Simulation summary

Crystal; Space group; Case; Theory; Net spin on all the Hf atoms [electrons]; Net spin on all the Mg atoms [electrons]; Net spin on all the Nb atoms [electrons]; Net spin on all the O atoms [electrons]
monoclinic HfO2; P21/c; Mg on Hf's site next to Nb on Hf's site, charge -2, spin 1/2, about C1 symmetry; PBEsol on HSE06 geometries; 0.08; 0.00; 0.68; 0.23